DFT results

InP, In vacancy, net spin 2 μB at charge -1 and 1 μB at charge -2 / HISS (remark: the same atoms are lower as another defect; the spin is unsure; the carrier changes its orbital on the way; from an extrapolated curve; such barriers missed their lab check, and real ones can be far lower) / classical electron-capture energy barrier from the crossing of the configuration-coordinate curves, initial charge -1: 0.04 eV / hole capture barrier Eb (classical, CCD, initial charge state q = -2): 0.24 eV
amorphous Ta2O5 with 4.7 OH/nm², reaction C5H7O2* + H2 → Hacac + H* at a full inhibitor layer of acetylacetone (enol) (bound by Hacac + OH* → C5H7O2* + H2O; 3.1 per nm²), 1.27 nm² cell / r2SCAN+rVV10 (remark: this method missed its lab check on layers' densities and losses; one patch of a glass that a learned potential made; the slab has a lower form) / ETS − EIS, with the adsorbed state as initial state (IS): 1.13 eV / apparent barrier (transition state vs. separated reactants): 1.03 eV / final-state energy with products adsorbed, relative to reactants at infinite separation: 1.01 eV / overall energy change of reaction from isolated reactants to isolated products: 2.20 eV / desorption energy E_des of the gas-phase product: 1.20 eV
clean W(110) surface, reaction [C2H5O]* + Mo(CO)6 → [C2H5O]Mo(CO)5* + CO at a full inhibitor layer of ethanol (bound by EtOH → C2H5O* + ½ H2; 6.7 per nm²), less one molecule per cell,, 1.48 nm² cell, gas at 10 Pa / transition-state theory on optB88-vdW//r2SCAN+rVV10 (remark: not checked against measurements; from a constrained structure, not a true saddle; the final products' energy is unknown; the reference layer relaxed to a lower form; with estimated vibrations) / log10 of the site-normalized net reaction rate in s⁻¹ at 150 °C, with competing channels neglected: -46.9 / log10 of the site-normalized net reaction rate in s⁻¹ at 250 °C, with competing channels neglected: -38.4 / log10 of the site-normalized net reaction rate in s⁻¹ at 350 °C, with competing channels neglected: -32.6
gaseous BiBr⁻, doublet, anion of: bismuth monobromide / B2GP-PLYP-D3(BJ)//ωB97X-D3(BJ) / relative electronic energy of the quartet state (doublet = 0): 0.18 eV
clean Ru(0001) surface, reaction Hf(OiPr)4 → Hf(OiPr)3* + OiPr* (Hf(OiPr)4 = tetraisopropoxohafnium) at a full inhibitor layer of butanethiol (bound by BuSH → C4H9S* + ½ H2; 5.7 per nm²), 1.57 nm² cell, gas at 10 Pa / transition-state theory on rev-vdW-DF2//r2SCAN+rVV10 (remark: not checked against measurements; a surface atom is drawn up, over an unknown barrier; from a constrained structure, not a true saddle; its electronic state is in doubt; with estimated vibrations) / log10 of the rate constant from the adsorbed state in s⁻¹ at 250 °C: -69.8
the reaction CH3C(O)NC* → CH3CO* + CN* on Cu(111) / optB88-vdW//rev-vdW-DF2 (remark: the same calculation in rev-vdW-DF2 missed its lab check) / activation energy (Ea) relative to the adsorbed reactant state: 1.15 eV
amorphous phase of In-Ga-Zn-O with 1:2:1 cation stoichiometry, O vacancy holding one H (charge 0; as H on metal; the missing O was bonded to 1 In, 2 Ga and 1 Zn; nearest metals Ga at 1.7 Å, In at 1.8 Å, Ga at 2.1 Å, Zn at 2.6 Å and Zn at 3.6 Å) / LAK on r2SCAN geometries (remark: not checked against measurements; a learned potential made the glass; this form is never the stable one in HSE06) / second-moment width √M2 of the full In, Ga and H ESR hyperfine envelope: 146.9 mT / standard deviation of the full EPR spectrum due to In, Ga and H hyperfine splittings excluding the largest-contributing nucleus: 59.5 mT / spin PR (fraction of the ~170-atom supercell): 0.050
H-covered Ge(001)-2×1, reaction SiH2(g) + H* → SiH3* (insertion in a surface bond) at a surface Sn atom next to Ge, 2.56 nm² cell / r2SCAN+rVV10 / d_Si-Sn (new bond, final state): 2.58 angstrom / d_Si-H (new bond, final state): 1.48 angstrom
gas-phase ion-pair formation e⁻ + Ni(dmamp) → Ni⁻ + dmamp⁺ (rearranged) + e⁻, dmamp: 1-dimethylamino-2-methyl-2-propoxo / PBE0-D3(BJ)//ωB97X-D3(BJ) (remark: not checked against measurements; the double hybrid and the other functionals disagree) / thermochemical reaction threshold ΔE(0 K): 7.26 eV
gas-phase reaction ZnMe2(NMe3) → ZnMe2 + NMe3 / a collision-limit estimate on ωB97M-V//PBE0-D3(BJ) (remark: not checked against measurements) / upper bound on log10(k∞/s⁻¹) at 200 °C: 12.9
electron-induced heterolytic dissociation FeBr2(CO) → FeBr2⁻ + CO⁺ in the gas phase / CCSD(T)//ωB97X-D3(BJ) (remark: not checked against measurements) / thermochemical reaction threshold ΔE(0 K): 12.45 eV
amorphous phase of In-Ga-Zn-O with 2:1:2 cation stoichiometry, O atom (neighbours Zn at 1.91 Å (which has 4 O), Zn at 2.08 Å (4 O), In at 2.09 Å (5 O), In at 2.22 Å (5 O)), defect-free, quenched sample 3, 1 eV broadening, energy scale calibrated to ZnO's measured peak / r2SCAN with a full core hole (remark: not checked against measurements; a learned potential made the glass) / absolute height of the 1st of 3 peaks in the oxygen K-edge absorption spectrum: 1.00 Mb / cross section at the 2nd of 3 maxima in the O K-edge NEXAFS: 0.87 Mb / O K-edge XANES peak cross-section (peak 3 of 3): 0.56 Mb
amorphous phase of In-Ga-Zn-O with 1:3:6 cation stoichiometry, In atom (neighbours O at 2.08, 2.20, 2.21, 2.26, 2.27 and 2.27 Å; nearest metal Ga at 3.07 Å), defect-free, quenched sample 2 / r2SCAN ΔSCF (remark: not checked against measurements; a learned potential made the glass) / ΔBE(In 3d) relative to the In mean in the defect-free film: -0.13 eV
an O vacancy in amorphous In-Ga oxide (In:Ga = 1:1) / r2SCAN (remark: a learned potential made the glass; not checked against measurements) / inter-sample standard deviation of the long-range activation barrier for migration from the deepest site, charge state +2: 0.23 eV
Br2/α-Al2O3(0001) (clean surface), coverage 0.73 per nm², intact / ωB97M-V//r2SCAN+rVV10 (remark: not checked against measurements) / E_slab+ads − E_slab − E_ads,free: -0.48 eV
gaseous Ir(HCOO)F5 / ωB97M-V//ωB97X-D3(BJ) / ground-state spin multiplicity (2S+1): 4
quartz (SiO2) [P3_221], S substituting for O, in its lowest form at each charge / HSE06 (remark: the supercell may bias an open shell's anisotropy; not checked against measurements) / lowest principal value of the elastic dipole tensor for q = +1, EF = E_VBM (positive = expansive): -0.7 eV / P2 (principal elastic dipole components ordered P1 ≤ P2 ≤ P3, positive = expansive), q = +1, EF = E_VBM: 1.0 eV / largest principal elastic dipole component, q = +1, Fermi level referenced to and set at the VBM (positive sign for lattice dilation): 6.4 eV
unsupported (100) nanosheet comprising 2 cationic layers of m-ZrO2 (P21/c), bare / r2SCAN+rVV10 (remark: not checked against measurements) / effective coordination number in cation layer 1 from the surface, averaged over both faces: 5.1
MoNCl3/β-Mo2N(001) (mixed Mo/N termination) / optB88-vdW//rev-vdW-DF2 (remark: the same calculation in rev-vdW-DF2 missed its lab check) / formation energy taking Mo(s), HCl(g), NH3(g) and H2(g) as the reference states: -5.41 eV
diamond cubic Si [Fd-3m], interstitial C, charge +1, 1 unpaired electron, no free-carrier scattering, 1e20 defects/cm³ / PBEsol (partly with r2SCAN force constants) + T-matrix and Boltzmann transport (remark: the same calculation in r2SCAN missed its lab check on dopants that give free carriers; leaves out scattering by the defect's spin or reorientation; from a small supercell, whose images affect the defect strongly) / lattice thermal conductivity κL at 300 K with the defect modeled as a massless force-constant perturbation: 60.6 W m⁻¹ K⁻¹
gas-phase ion-pair formation e⁻ + La(iPrCp)3 → La(iPrCp)2⁺ (rearranged) + iPrCp⁻ + e⁻ / PBE0-D3(BJ)//ωB97X-D3(BJ) (remark: not checked against measurements) / thermochemical reaction threshold ΔE(0 K): 6.62 eV
low-density a-InGaZnO4 (ρ = 5.24 g/cm³), O atom (bonded to 1 In, 1 Ga and 1 Zn; 3.23 Å from the defect) at an O vacancy holding one H (charge +1; as H on metal; the missing O was bonded to 2 In and 2 Zn; nearest metals In at 2.0 Å, Zn at 2.2 Å, In at 2.2 Å, Zn at 2.3 Å and Ga at 3.4 Å) / LAK on r2SCAN geometries (remark: such values missed their lab check; a learned potential made the glass; the sign means little, as η is near 1) / ¹⁷O quadrupole coupling C_Q (eQV_zz/h): -2.69 MHz
RuSi [Pm-3m], one S atom captured by the Ru monovacancy / r2SCAN (remark: not checked against measurements; the small cell strains the interstitial, raising its energy) / common logarithm of the vacancy content per matrix atom that puts half of the S in S–vacancy complexes at 100 °C: -48.5 / common logarithm of the vacancy content per matrix atom that puts half of the S in S–vacancy complexes at 400 °C: -27.3 / common logarithm of the vacancy content per matrix atom that puts half of the S in S–vacancy complexes at 800 °C: -17.4
adsorbed MoCl on Si-terminated Mo5Si3(110) / rev-vdW-DF2 / shortest Mo–Si bond length between adsorbate and surface: 2.39 angstrom / nearest-neighbor distance from adsorbate Mo to surface Mo: 3.02 angstrom / adsorbate Mo–Cl bond length: 2.26 angstrom
the Σ3 (110)/(114)[1-10] asymmetric tilt grain boundary in rock-salt TiC / LAK + Landauer transport (remark: the same calculation in r2SCAN missed its lab check on pure metals' clean boundaries; may depend on the cell's size) / RA: 15.5 fΩ m² / average reflection probability R for electrons incident from the (110) grain: 83.4 % / average reflection probability R for electrons incident from the (114) grain: 83.3 % / area-normalized Landauer conductance: 0.05366 ×10¹⁵ S/m²
WSe2(bottom)/MoSe2(middle)/WSe2(top) trilayer in AbA CaC AcA registry, sites lettered from the bottom, anions in capitals, strained to a common lattice / optB86b-vdW (remark: not checked against measurements) / lattice const.: 3.295 angstrom / layer-layer binding energy per vdW interface: 25.11 meV/Å^2 / electrostatic potential offset between vacuum plateaus (top minus bottom): 50.4 mV / 2D electric polarization along the upward surface normal: 0.446 pC/m
Cu grown pseudomorphically on Rh(111) / rev-vdW-DF2 (remark: the same calculation in r2SCAN+rVV10 missed its lab check on wetting) / film growth energy per atom for ML 1 with unstrained bulk metal as the reference (negative sign = wetting): -0.18 eV / layer-resolved formation energy per atom, ML 2, relative to unstrained bulk metal: -0.02 eV / layer-resolved formation energy per atom, ML 3, relative to unstrained bulk metal: 0.04 eV / Δγ for the first monolayer, bulk-metal reference: -0.46 J/m^2 / monolayer binding energy per adatom, relative to atoms in vacuum, for the first ML (> 0 if bound): 3.78 eV / energy change per atom on swapping the first monolayer with the substrate's outermost layer: 0.33 eV
atomic F adsorbed on Rh(111) precovered with 9.9 AlF per nm², 1.01 nm² cell / rev-vdW-DF2 (remark: the layer rearranges into a higher form than its reference, and a lower one may exist) / shortest F–Rh bond length between adsorbate and surface: 2.01 angstrom
a free-standing (001) film of 5 cation layers cut from tetragonal (P42/nmc) HfO2, indexed on a 3.6 × 3.6 × 5.2 Å cell, bare / r2SCAN+rVV10 (remark: not checked against measurements; it may have no barrier to the lower form; only metastable; the k-mesh can miss a band edge) / energy from the valence band maximum to the vacuum level (average of both surfaces): 7.69 eV / mean electron affinity of the two faces: 3.48 eV / theoretical electronic band gap (counting any surface states): 4.21 eV
TiN(111), with a full layer of O in the places of the next N, and H on one O in three, ethanol adsorbed, 0.93 nm² cell / rev-vdW-DF2//r2SCAN+rVV10 (remark: not checked against measurements) / adsorption energy for molecular (undissociated) adsorption, negative if favorable: -0.74 eV
dissociation of adsorbed H2 into 2 H adatoms on Mo(110) with CO preadsorbed at 12.5 nm⁻², 1.12 nm² cell / rev-vdW-DF2 (remark: not checked against measurements) / energy change of the surface reaction, each species adsorbed on its own: -0.27 eV
the gas-phase reaction LaCl3(NCMe) → LaCl3 + MeCN, NCMe: acetonitrile / PBE0-D3(BJ) (remark: not checked against measurements) / reaction enthalpy for bond cleavage at 298 K: 103.8 kJ mol⁻¹ / entropy change of the reaction at 298 K and 1 bar: 123 J/(mol K)